Task: estimate the DFT-PBEsol result for rhombohedral KLi2Ag2NBr2 (R-3m, #166) (remark: doubtful: the cell and its end members may not have kept one structure).
Answer: E_mix (ref. KLi4NBr2 and KAg4NBr2, both R-3m) 28.56 meV atom⁻¹